First-principles data

crystal, symmetry, system, functional, remark, result
Sc5Al2P7, "C2/m, monoclinic", -2% biaxial strain parallel to (010), PET-OMAD-S (machine-learned potential), -, E_strained − E_unstrained 11.93 meV/atom; average in-plane stress (σxx + σyy)/2 (tensile > 0) -5.699 GPa
ordered CoSi0.25Ge0.75, "R3, rhombohedral", -1% biaxial strain parallel to (0001), MACE-MPA-0 (machine-learned potential), -, E_strained − E_unstrained 2.812 meV/atom; average in-plane stress (σxx + σyy)/2 (tensile > 0) -3.837 GPa
ordered CdS0.5Se0.5, "Pmn21, orthorhombic", under +3.6% shear between [100] and [010], PET-MAD-S 1.6 (machine-learned potential), -, E_strained − E_unstrained 1.651 meV/atom; shear stress σs 0.534 GPa
InGaO3, "R-3, rhombohedral", +2.4% biaxial strain parallel to (0001), PET-MAD-S 1.6 (machine-learned potential), -, E_strained − E_unstrained 15.30 meV/atom; average in-plane stress (σxx + σyy)/2 (tensile > 0) 8.965 GPa
GaP (gallium(III) phosphide), "R-3m, rhombohedral", +0.75% biaxial strain parallel to (0001), PBEsol, -, E_strained − E_unstrained 1.179 meV/atom; average in-plane stress (σxx + σyy)/2 (tensile > 0) 1.368 GPa
rhombohedral potassium hexafluoroarsenate, "R-3, rhombohedral", +3% uniaxial deformation along [11-20], PET-MAD-S 1.6 (machine-learned potential), -, E_strained − E_unstrained 1.324 meV/atom; stress along the uniaxial loading direction (positive for tension) 0.975 GPa
rocksalt zinc(II) oxide, -, -3% biaxial strain parallel to (110), rigid-ion Morse (force field), -, E_strained − E_unstrained 21.25 meV/atom; average in-plane stress (σxx + σyy)/2 (tensile > 0) -13.13 GPa
NiCu3Al4, "Pmmm, orthorhombic", "uniaxial [100] strain of +3.6%, laterally clamped", PET-OMat-S (machine-learned potential), -, E_strained − E_unstrained 6.578 meV/atom; stress along the uniaxial loading direction (positive for tension) 4.349 GPa
β-tin silicon, "I41/amd, tetragonal", +2.4% uniaxial deformation along [110], PBE, doubtful, E_strained − E_unstrained 4.914 meV/atom
IrCoSi2, "P21, monoclinic", +1.2% uniaxial deformation along [001], PBEsol, -, E_strained − E_unstrained 0.909 meV/atom; stress along the uniaxial loading direction (positive for tension) 2.007 GPa
MgPbZr2S6, "Pmm2, orthorhombic", +0.5% biaxial strain parallel to (100), PET-OMAD-S (machine-learned potential), -, E_strained − E_unstrained 0.212 meV/atom; average in-plane stress (σxx + σyy)/2 (tensile > 0) 0.283 GPa
delta-Ni5Ga3, -, "uniaxial [100] strain of +3%, laterally clamped", PET-OMat-S (machine-learned potential), -, E_strained − E_unstrained 6.679 meV/atom; stress along the uniaxial loading direction (positive for tension) 5.868 GPa
gamma-indium(III) sulfide, -, +2% biaxial strain parallel to (0001), PBE+D3(BJ), -, E_strained − E_unstrained 7.323 meV/atom; average in-plane stress (σxx + σyy)/2 (tensile > 0) 2.584 GPa
CoSbS (cobalt antimony sulfide), "P213, cubic", "uniaxial [001] strain of -1.5%, laterally clamped", PET-OMAD-S (machine-learned potential), -, E_strained − E_unstrained 3.070 meV/atom; stress along the uniaxial loading direction (positive for tension) -4.175 GPa
zinc-blende ZnS, F-43m, -0.8% uniaxial strain along [110], r2SCAN, -, E_strained − E_unstrained 0.434 meV/atom; stress along the uniaxial loading direction (positive for tension) -0.804 GPa
ordered W0.5Mo0.5O3, "Cmm2, orthorhombic", -1.5% uniaxial deformation along [001], PET-OMAD-S (machine-learned potential), -, E_strained − E_unstrained 1.051 meV/atom; stress along the uniaxial loading direction (positive for tension) -1.506 GPa
CdHgSSe, P3m1, -1.5% uniaxial strain along [11-20], PET-OMat-S (machine-learned potential), -, E_strained − E_unstrained 0.844 meV/atom; stress along the uniaxial loading direction (positive for tension) -0.645 GPa
TaVMoO8, Cm, +1% uniaxial strain along [001], PET-OMat-S (machine-learned potential), -, E_strained − E_unstrained 0.383 meV/atom; stress along the uniaxial loading direction (positive for tension) 0.840 GPa
ZrSnSe4, -, "sheet, +1.2% biaxial strain in its plane", r2SCAN, -, E_strained − E_unstrained 2.727 meV/atom; average in-plane stress (tensile positive) 0.864 N/m
wurtzite cadmium telluride, -, "uniaxial [1-100] strain of +1.5%, laterally clamped", PBEsol, -, E_strained − E_unstrained 1.265 meV/atom; stress along the uniaxial loading direction (positive for tension) 0.914 GPa
rocksalt titanium mononitride, -, +2% uniaxial deformation along [001], PET-OMat-S (machine-learned potential), -, E_strained − E_unstrained 4.967 meV/atom; stress along the uniaxial loading direction (positive for tension) 8.040 GPa
InGa3As2Sb2, Cmm2, +2% biaxial strain in the (001) plane, PBE, -, E_strained − E_unstrained 4.761 meV/atom; average in-plane stress (σxx + σyy)/2 (tensile > 0) 1.391 GPa
ordered ZrS1.25Se0.75, -, "two-dimensional crystal, strained +0.8% along both in-plane axes", SevenNet-0 (machine-learned potential), -, E_strained − E_unstrained 1.144 meV/atom; average in-plane stress (tensile positive) 0.559 N/m
Ta3CN2, C2/m, "+1% uniaxial strain along [100], other dimensions held", PET-OMAD-S (machine-learned potential), -, E_strained − E_unstrained 1.688 meV/atom; stress along the uniaxial loading direction (positive for tension) 4.965 GPa